compound, space group, theory, result
Sn2SiS4, P21/c, r²SCAN+rVV10, stiffness coefficient c46 1.8 GPa
monoclinic Hg2TeBr3, P21/c, r²SCAN+rVV10, stiffness coefficient c44 10.1 GPa; stiffness coefficient c55 5.1 GPa; stiffness coefficient c66 9.9 GPa; stiffness coefficient c15 1.9 GPa; stiffness coefficient c25 1.4 GPa; stiffness coefficient c35 2.9 GPa